Computed values

## trigonal Al₃Ni₂ in P3̄m1, trigonal, interstitial fluorine (Fᵢ) diffusion, at the highest saddle for diffusion in three dimensions, F next to 2 Al, host Ni/Al displaced off the lattice sites
r²SCAN results
shortest F-Al interatomic distance: 1.76 Å
off-centre distance of fluorine from the closest ideal nickel site (vacated): 1.30 Å
distance from F to the nearest Al vacancy: 3.6 Å